With r2SCAN+rVV10, we obtain for the reaction O-[C3H9Si]* + SiH2I2 → O-SiH2I* + [C3H9Si]I at a full inhibitor layer of (dimethylamino)trimethylsilane (bound by SiMe3(NMe2) + H* → SiC3H9* + C2H7N; 2.8 per nm²) on a-SiO2 with an OH site density of 4.1 sites/nm² (lateral cell area: 1.45 nm²) (remark: one patch of a glass that a learned potential made; the slab has a lower form) a Bader charge of the reacting O atom at the transition state of -1.66 e and a Bader charge of the reacting I atom at the transition state of -0.49 e.